scalar-relativistic LDA gives a single gas-phase pair of neutral Lu and Pt atoms (lowest electronic state found, unrestricted calculation) (remark: unlike r2SCAN's) a number of excess majority-spin electrons at a distance of 0.6 Å of 3 and a number of excess majority-spin electrons at a distance of 0.9 Å of 1.
r2SCAN gives an In atom (bonded to 5 O at 2.09 to 2.25 Å) in amorphous In-Ga-Zn-O (In:Ga:Zn = 3:1:1) (sample 3, generated by quenching, no defect introduced) (remark: such values missed their lab check, which had only other elements; a learned potential made the glass) a ¹¹⁵In quadrupolar coupling constant C_Q of -192 MHz and an asymmetry parameter η of the electric field gradient tensor of 0.84.
r2SCAN ΔSCF predicts that an O atom (of a hydroxyl; neighbours In at 2.12 Å (which has 5 O), In at 2.17 Å (5 O); H at 0.981 Å; 0.98 Å from the defect) at interstitial H (charge -1; as a hydroxyl; nearest metals In at 2.5 Å, In at 2.6 Å, In at 2.8 Å, Zn at 2.8 Å and Ga at 3.0 Å) in amorphous In-Ga-Zn-O (In:Ga:Zn = 1:1:2) (remark: a learned potential made the glass; metals trap two of the electrons, and in HSE06 such forms are almost never as stable as charge +1; includes a lasting rearrangement of the glass; without the cell's charged background, about 0.2 eV higher per unit of positive charge) has an oxygen 1s core-level binding energy minus its mean value in the film without defects of 1.00 eV.
r2SCAN gives a Hf atom (bonded to 5 O at 1.91 to 2.18 Å; 3.0 Å into the monoclinic HfO2(001) from the electrode's outer plane) in a stack of m-phase HfO2(001) contacted on both sides by TaC(001) (remark: one small model of the interface) a ground-state Bader charge of Hf of 2.64 e and an electron accumulation on the atom upon its core ionization, counted over bands within approx. 1 eV of the Fermi level of 0.85.
RPBE//r2SCAN+rVV10 gives the reaction PH3(g) → PH2* + H* (dissociative adsorption) at the two atoms of one dimer (bare Si and bare Si) on bare Si(001)-(2×1) surface, biaxial strain +1.5% (surface cell area 2.44 nm²) (remark: not checked against measurements) a precursor-state adsorption energy before reaction (negative = bound) of -0.73 eV and an energy of the product relative to the separated reactants of -1.80 eV.
harmonic transition-state theory on rev-vdW-DF2 predicts that the reaction Co(iPr-amd)2* → Co(iPr-amd)* + iPr-amd* on Co/Si-terminated CoSi(100) (iPr-amd: N,N'-diisopropylacetamidinate) (remark: this method missed its lab check on barriers; the barrier may be far too high, as the path may not begin at the reactant's lowest pose; only an estimate, as no saddle converged) has a common logarithm of the rate constant of the back reaction in s⁻¹ per site, at 300 °C and unit coverages of -7.9 and a log10 of the reaction probability per gas-surface collision at 300 °C of 0.0.
LAK on r2SCAN geometries gives a Zn atom (bonded to 4 O; 3.76 Å from the defect) at interstitial H (charge -1; as a hydroxyl; nearest metals Zn at 2.3 Å, In at 2.4 Å, Zn at 2.4 Å, Zn at 2.5 Å and Zn at 2.8 Å) in amorphous InGaZnO4 (remark: such values missed their lab check; a learned potential made the glass; it may ionize in a larger cell; metals trap two of the electrons, and in HSE06 such forms are almost never as stable as charge +1; includes a lasting rearrangement of the glass; the sign means little, as η is near 1) a ⁶⁷Zn C_Q of 25.6 MHz.
DD-PBE0 on HSE06 geometries predicts that V_Ga-F_i in wurtzite GaN (charge +1, spin 3/2, about C3v symmetry, nucleus: Ga with 4 N at 1.94 to 1.96 Å, 4.71 Å from the atom with the most spin, mean of 6 alike) (remark: a state with opposed spins is lower; the ground state is unsure; the isotropic part lacks core polarization) has a ⁶⁹Ga isotropic hyperfine coupling of 1.93 MHz and an anisotropic part (A∥ − a_iso)/2 of the ⁶⁹Ga hyperfine interaction of 0.76 MHz.
rev-vdW-DF2 gives an ordered monolayer of the carboxylic acid C13H26O2 (R-COOH → RCOO* + H*, R = dodecyl, H* on a surface anion) on clean anatase TiO2(101) surface (grafting density 5.17 molecules/nm², 2 per simulation cell) (remark: this kind of calculation missed its lab check; such changes were mostly too negative) a WF shift vs. uncoated substrate (flat-band vacuum-level step) of -1.05 eV.
HISS gives Al_In-H complex near the a-Al2O3/a-In3GaZn2O8 interface (in the amorphous Al2O3, 0.1 Å away from interface 1) (remark: one site in one model; includes a wider rearrangement of the stack; not checked against measurements) a binding energy of H relative to a free H atom (positive if bound), charge state +1 before and after binding of 5.03 eV, a binding energy E_b referenced to an isolated H atom, positive for a bound state, for the Fermi level at the middle of the amorphous In3GaZn2O8 band gap of 4.64 eV and an energy required to remove the H atom to a free atom, with the Fermi level at the CBM of amorphous In3GaZn2O8 of 3.04 eV.
binary-encounter-Bethe (BEB) theory on Hartree-Fock orbitals with an ωB97M-V threshold gives gaseous AlH2(NEtMe2) (name: (ethyldimethylamine)dihydridoaluminium) (remark: not checked against measurements) a total electron-impact ionization cross section Q_ion(50 eV) of 16.5 Å², a total electron-impact ionization cross section Q_ion(70 eV) of 17.1 Å², a total electron-impact ionization cross section Q_ion(100 eV) of 16.3 Å², a total electron-impact ionization cross section Q_ion(200 eV) of 12.6 Å², a total electron-impact ionization cross section Q_ion(500 eV) of 7.24 Å² and a total electron-impact ionization cross section Q_ion(1000 eV) of 4.36 Å².
DD-r2SCAN gives Ag_i in 4H-SiC [P6_3mc, hexagonal] (total magnetic moment 0 μB for q = +1 and 1 μB for q = 0) (remark: one charge is never the lowest (negative U)) a mass-weighted structural difference ΔQ = (Σ m_i ΔR_i²)^½ between charge states +1 and 0 of 8.41 amu^½ Å and a largest atom displacement on changing charge state, +1/0 of 0.77 Å.